amorphous SiO₂ film surface with an areal OH density of 4.1/nm², reaction O-H* + AlMe2(OiPr) → O-AlMe(OiPr)* + CH4 (AlMe2(OiPr) = isopropoxodimethylaluminium) at a full inhibitor layer of bis(dimethylamino)dimethylsilane (bound by SiMe2(NMe2)2 + H* → SiC4H12N* + C2H7N; 2.1 per nm²), 1.45 nm² cell by r2SCAN+rVV10 (remark: one patch of a glass that a learned potential made; the slab has a lower form) -> reacting H-C distance at the transition state 1.56 Å, reacting Al-O distance at the transition state 1.93 Å, reacting O-H distance at the transition state 1.12 Å, reacting Al-C distance at the transition state 2.05 Å
amorphous HfO₂ film surface with an areal OH density of 6.7/nm², reaction O-H* + Hf(MeCp)2Me2 → O-Hf(MeCp)Me2* + MeCpH (Hf(MeCp)2Me2 = dimethylbis(methylcyclopentadienyl)hafnium) at a full inhibitor layer of butanethiol (bound by BuSH + OH* → C4H9S* + H2O; 3.3 per nm²), less one molecule per cell,, 1.19 nm² cell by r2SCAN+rVV10 (remark: an unconfirmed saddle; one patch of a glass that a learned potential made) -> reacting H-C distance at the transition state 1.31 Å, reacting Hf-O distance at the transition state 2.12 Å, reacting O-H distance at the transition state 1.32 Å, reacting Hf-C distance at the transition state (shortest of 5) 2.64 Å, reacting Hf-C distance at the transition state (longest of 5) 3.55 Å
beta-Si₃N₄ (0001) with 6.0 OH and 6.0 NH groups per nm², reaction O-H* + Ru(tmm)(CO)3 → O-Ru(CO)3(tmm·H)* (Ru(tmm)(CO)3 = tricarbonyl(trimethylenemethane)ruthenium) at a full inhibitor layer of bis(dimethylamino)dimethylsilane (bound by SiMe2(NMe2)2 + H* → SiC4H12N* + C2H7N; 2.0 per nm²), less one molecule per cell,, 1.50 nm² cell by r2SCAN+rVV10 (remark: the slab has a lower form) -> reacting H-C distance at the transition state 1.20 Å, reacting Ru-O distance at the transition state 3.00 Å, reacting O-H distance at the transition state 1.61 Å, reacting Ru-C distance at the transition state 2.55 Å
hydroxylated monoclinic ZrO2(-111), with 4.5 bridging OH per nm², reaction O-H* + Ru(tmm)(CO)3 → O-Ru(CO)3(tmm·H)* (Ru(tmm)(CO)3 = tricarbonyl(trimethylenemethane)ruthenium) at a full inhibitor layer of butanethiol (bound by BuSH + OH* → C4H9S* + H2O; 3.0 per nm²), less one molecule per cell,, 1.33 nm² cell by r2SCAN+rVV10 (remark: an unconfirmed saddle) -> reacting H-C distance at the transition state 1.25 Å, reacting Ru-O distance at the transition state 3.17 Å, reacting O-H distance at the transition state 1.59 Å, reacting Ru-C distance at the transition state 2.39 Å
amorphous Al₂O₃ film surface with an areal OH density of 7.2/nm², reaction O-H* + Mo(MeCp)(CO)2(NO) → O-Mo(CO)2(NO)* + MeCpH (Mo(MeCp)(CO)2(NO) = dicarbonyl(methylcyclopentadienyl)(nitrosyl)molybdenum) at a full inhibitor layer of bis(dimethylamino)dimethylsilane (bound by SiMe2(NMe2)2 + H* → SiC4H12N* + C2H7N; 1.8 per nm²), 1.11 nm² cell by r2SCAN+rVV10 (remark: an unconfirmed saddle; one patch of a glass that a learned potential made; the slab has a lower form) -> reacting H-C distance at the transition state 1.22 Å, reacting Mo-O distance at the transition state 2.10 Å, reacting O-H distance at the transition state 1.44 Å, reacting Mo-C distance at the transition state (shortest of 5) 2.43 Å, reacting Mo-C distance at the transition state (longest of 5) 3.04 Å